Simulation summary

With DFT (PBEsol), we obtain for Co2Ni2PdPt (space group Imm2) a bulk modulus K of 228 GPa. Calculations on AgTe2S (space group Cm) with DFT (PBEsol) yield a bulk modulus K of 44 GPa. Calculations on LiCuHgPbTe4 (space group I-4) with DFT (PBEsol) yield a bulk modulus K of 35 GPa. With DFT (PBEsol), we obtain for GaInTe5 (space group I-4) a bulk modulus K of 21 GPa.